Simulation summary

Within ωB97X-D3(BJ), the activated complex in the gas-phase protolytic reaction between RuOF4 and CH3OH that yields RuO(CH3O)F3 and HF (singlet path) is found to have a H-F distance (forming bond) of 1.18 Å and a H-F Mayer bond order (forming bond) of 0.46.
the activated complex in the gas-phase protolytic reaction between Pt(NH2)3F3 and NH3 that yields Pt(NH2)4F2 and HF (singlet path) was studied in ωB97X-D3(BJ), where its H-F distance (forming bond) equals 1.55 Å and its H-F Mayer bond order (forming bond) equals 0.17.
the gas-phase adduct of MoF5 with CH3OH preceding protonolysis to Mo(CH3O)F4 and HF (doublet) was studied in ωB97X-D3(BJ), where its H-F distance (bond that the reaction forms) equals 2.56 Å and its H-F Mayer bond order (bond that the reaction forms) equals 0.00.
the transition state of the gas-phase protolysis RuF5 + HCOOH → Ru(HCOO)F4 + HF (quartet path) was studied in ωB97X-D3(BJ), where its H-F distance (forming bond) equals 0.94 Å and its H-F Mayer bond order (forming bond) equals 0.91.